| Crystal | Symmetry | Case | Functional | Remark | Result |
|---|---|---|---|---|---|
| ordered Hf₀.₅Zr₀.₅NF | P4̄m2, tetragonal | - | GGA-PBEsol | without LO-TO splitting | highest zone-center phonon frequency 656 cm⁻¹ |
| MoCo₃ | P6̄m2, hexagonal | - | GGA-PBE | - | net magnetic moment 1.0 μB per atom |
| Ba2LaTaO6 | R-3 | - | SCAN | doubtful: it includes the strain energy of another functional's geometry | formation energy -3.4 eV per atom |
| ZrNF | F-43m | - | PBE+U | - | volume 12 Å³ per atom |
| Mn4AuZn3 | P4/mmm | +1% uniaxial strain along [100] | LDA (VWN) | - | computed band gap 0.0 eV |
| hcp metallic rhodium | P6₃/mmc, hexagonal | - | GFN1-xTB (tight binding) | - | lowest optical phonon at the zone centre (negative if imaginary) 91.73 cm⁻¹ |
| Ga4As2NSb | Pm | - | PET-OMat-S (machine-learned potential) | - | shear modulus (Hill average) 36.78 GPa; Young's modulus (Hill average) 92.44 GPa |
| VZrC₂ | P4/nmm, tetragonal | - | GGA-PBEsol | - | volume 11 Å³ per atom |